compound & symmetry & system & theory & result \\
\hline
trigonal molybdenum cobalt gallium carbide MoCoGaC & P-3m1, no. 164 & - & PBEsol+DMFT & largest screened d-shell local moment in the paramagnetic phase 0.102 μB; max. instantaneous d moment 1.742 μB; mass enhancement factor 1.149 \\
tetragonal intermetallic RhSn$_2$ & I4/mcm, no. 140 & ε$_{biax}$ = -2% in the (110) plane & PBEsol+DMFT & largest screened d-shell local moment in the paramagnetic phase 0.024 μB; max. instantaneous d moment 1.153 μB; mass enhancement factor 1.055 \\
Co7Sn & Fm-3m & - & PBEsol+DMFT & largest screened d-shell local moment in the paramagnetic phase 1.095 μB; max. instantaneous d moment 1.741 μB; mass enhancement factor 2.506 \\
LaMoO4 & I41/a & - & PBEsol+DMFT & largest screened d-shell local moment in the paramagnetic phase 0.840 μB; max. instantaneous d moment 1.636 μB \\